First-principles data

LiPbOI (C2/m), neutral I interstitial, 24-atom supercell, elemental reference states by PET-OMat-S (machine-learned potential) → formation enthalpy 0.82 eV
GaAl<sub>2</sub>N<sub>3</sub> (P2), neutral H in an interstitial position, 24-atom supercell, elemental reference states by PET-OMAD-S (machine-learned potential) → formation enthalpy 1.72 eV
NaPt<sub>3</sub>B (P6/mmm), neutral B-site vacancy, 30-atom supercell, elemental reference states by r2SCAN meta-GGA → formation enthalpy 1.85 eV
Mg<sub>3</sub>Cd<sub>3</sub>S<sub>4</sub>Se<sub>2</sub> (Cm), neutral S-site vacancy (site 4 of 4), 36-atom supercell, elemental reference states by DFT (PBEsol) → formation enthalpy 2.49 eV
SnSi<sub>4</sub>C<sub>5</sub> (I-4m2), neutral C-site vacancy (site 1 of 3), 50-atom supercell, elemental reference states by MACE-MPA-0 (machine-learned potential) → formation enthalpy 3.34 eV
CuPt-ordered AlGaAs<sub>2</sub>, neutral Ga-site vacancy, 28-atom supercell, elemental reference states by DFT (PBEsol) (remark: doubtful: it includes the strain energy of another functional's geometry) → formation enthalpy 3.54 eV
Li<sub>2</sub>TaNbO<sub>6</sub> (R3), neutral Li-on-Ta antisite defect, 40-atom supercell, elemental reference states by r2SCAN meta-GGA → formation enthalpy 13.26 eV
Ti<sub>2</sub>CN (R-3m), neutral N-on-C antisite defect, 28-atom supercell under +1.5% (0001) biaxial strain ({111} of the parent cubic lattice), pure-element chemical potentials by DFT-LDA → formation enthalpy -2.48 eV
ScAgGe (P31m), neutral Sc interstitial, 27-atom supercell, elemental reference states by DFT (PBEsol) (remark: doubtful: a label or description may not fit the structure that was computed) → formation enthalpy 3.21 eV
B1 MgO, neutral O interstitial, 54-atom cell, Mg-rich growth conditions by AM05 (remark: doubtful: it includes the strain energy of another functional's geometry) → formation enthalpy 8.43 eV
WMo<sub>3</sub>Si<sub>8</sub> (C2/m), neutral Si-site vacancy (site 4 of 4), 36-atom supercell, elemental reference states by PET-OMat-S (machine-learned potential) → formation enthalpy 2.11 eV
cubic AlP, neutral Li in an interstitial position, 32-atom cell, P-rich growth conditions by MACE-MPA-0 (machine-learned potential) → formation enthalpy 0.32 eV
MgZnSe<sub>2</sub> (R-3m), neutral Mg interstitial, 28-atom supercell, elemental reference states by DFT (PBEsol) → formation enthalpy -0.16 eV
In2GaAlO6 (P-6m2), neutral H interstitial, 30-atom cell, from the pure elements by PBEsol+D3(BJ) (remark: doubtful: it includes the strain energy of another functional's geometry) → formation enthalpy 1.24 eV
AuCuO (Cmme), neutral Au vacancy, 24-atom cell, from the pure elements by PBE+D3(BJ) → formation enthalpy -0.26 eV
Nb<sub>5</sub>CN<sub>4</sub> (I4/m), neutral Nb-site vacancy (next to 1 C and 5 N), 30-atom supercell, elemental reference states by MACE-MPA-0 (machine-learned potential) → formation enthalpy 0.77 eV
NiBrI (R3m), neutral H in an interstitial position, 24-atom supercell, elemental reference states by PET-OMat-S+D3(BJ) (machine-learned potential) → formation enthalpy 0.58 eV
HfZr<sub>3</sub>C<sub>3</sub>N (R3m), neutral C-site vacancy (site 2 of 3), 32-atom supercell, elemental reference states by r2SCAN meta-GGA → formation enthalpy 2.00 eV
rock-salt ZrN (Fm-3m), neutral H interstitial, 32-atom cell, Zr-rich by DFT (PBE) (remark: doubtful: it includes the strain energy of another functional's geometry) → formation enthalpy 1.58 eV
In2Mn2O7 (Fd-3m), neutral O vacancy (2-fold site), 44-atom cell, from the pure elements by revTPSS (remark: doubtful: it includes the strain energy of another functional's geometry) → formation enthalpy 2.83 eV
Ti3CN2 (P-3m1), neutral H interstitial, 48-atom cell, from the pure elements by SevenNet-0 (machine-learned potential) → formation enthalpy 1.55 eV
WTaTe<sub>4</sub> (P-6m2), neutral W-site vacancy, 24-atom supercell, elemental reference states by rev-vdW-DF2 → formation enthalpy 2.24 eV
LaIrIn5 (P4/mmm), neutral Ir-on-In antisite (11-fold site), 28-atom cell, from the pure elements by optB88-vdW → formation enthalpy 1.53 eV
face-centered cubic Au, neutral O in an interstitial position, 27-atom supercell, elemental reference states by DFT (PBEsol) (remark: doubtful) → formation enthalpy 1.89 eV
Ge<sub>9</sub>Si<sub>5</sub> (Cm), neutral Si-on-Ge antisite defect (site 7 of 9), 42-atom cell, Ge-rich growth conditions by r2SCAN meta-GGA (remark: doubtful: it includes the strain energy of another functional's geometry) → formation enthalpy -0.08 eV
GeBiSb3Se7 (P3m1), neutral Se vacancy (site 5 of 7), 36-atom cell, from the pure elements by r2SCAN+rVV10 → formation enthalpy 1.52 eV
Pt4GeSi3 (Pm), neutral Pt vacancy (site 3 of 4), 32-atom cell, from the pure elements by PET-OMAD-S (machine-learned potential) → formation enthalpy 1.79 eV
Zn<sub>2</sub>SeTe (P3m1), neutral Se interstitial, 36-atom supercell, elemental reference states by PBE+D3(BJ) (remark: doubtful: it includes the strain energy of another functional's geometry) → formation enthalpy 1.40 eV
LaAgO2 (P63/mmc), neutral Ag vacancy, 32-atom cell, from the pure elements by r2SCAN+D4 → formation enthalpy 2.22 eV
Sn<sub>2</sub>SiGe<sub>3</sub> (P3m1), neutral Ge interstitial, 24-atom supercell, elemental reference states by SevenNet-0 (machine-learned potential) → formation enthalpy 1.41 eV
TaNbN<sub>2</sub> (Pmm2), neutral Ta-site vacancy, 32-atom supercell, elemental reference states by DFT (PBE) → formation enthalpy 3.41 eV
MgCdSn2O6 (R3), neutral Cd-on-Mg antisite, 40-atom cell, from the pure elements by PET-OMAD-S (machine-learned potential) → formation enthalpy 3.61 eV